First-principles data

According to r2SCAN, Hg on the Ga site in monoclinic gallium oxide (charge state -1, at the Ga site coordinated by 6 O at 1.94–2.07 Å) (remark: such values missed their lab check, which had only other elements) has an initial-state Ga 2p binding-energy shift from the perfect crystal (mean over 2 atoms 3.1 Å from the defect's centre) of -0.50 eV, an initial-state Ga 2p binding-energy shift from the perfect crystal (mean over 2 atoms 3.2 Å from the defect's centre) of -0.30 eV, an initial-state Ga 2p binding-energy shift from the perfect crystal (mean over 2 atoms 3.3 Å from the defect's centre, the lower in value of 2 sorts there) of -0.45 eV, an initial-state Ga 2p binding-energy shift from the perfect crystal (one atom 3.3 Å from the defect's centre, the higher in value of 2 sorts there) of -0.33 eV and an initial-state Ga 2p binding-energy shift from the perfect crystal (one atom 3.4 Å from the defect's centre) of -0.44 eV.

According to r2SCAN, Si on the Sb site paired with the Sb vacancy in cubic gallium antimonide (defect charge of +2) (remark: such values missed their lab check, which had only other elements; one k-point can split like atoms by about 0.3 eV) has an initial-state Ga 2p binding-energy shift from the perfect crystal (one atom 1.8 Å from the defect's centre) of 0.62 eV, an initial-state Ga 2p binding-energy shift from the perfect crystal (mean over 2 atoms 3.3 Å from the defect's centre) of 0.10 eV, an initial-state Sb 3d binding-energy shift from the perfect crystal (mean over 2 atoms 3.7 Å from the defect's centre) of 0.41 eV, an initial-state Ga 2p binding-energy shift from the perfect crystal (mean over 2 atoms 3.9 Å from the defect's centre) of 0.96 eV, an initial-state Ga 2p binding-energy shift from the perfect crystal (one atom 4.4 Å from the defect's centre) of 0.04 eV and an initial-state Sb 3d binding-energy shift from the perfect crystal (one atom 4.8 Å from the defect's centre) of 0.23 eV.